compound & symmetry & case & functional & work function [eV] \\
\hline
tetragonal ZrTaSi (zirconium tantalum silicide) & P4/nmm & (100) facet, thickness t = 5.7 Å & r2SCAN+SOC & 4.02 \\